DFT results

Formula, Symmetry, Method, dh [pC/N], Lowest principal piezoelectric d coefficient (E ∥ polar axis) [pC/N], Highest piezoelectric charge constant in shear [pC/N], Largest squared coupling factor of the thickness-shear mode [%]
BaZn3O4, Cmc21, r2SCAN meta-GGA, 20.5, -18.1, 50.0, 37.3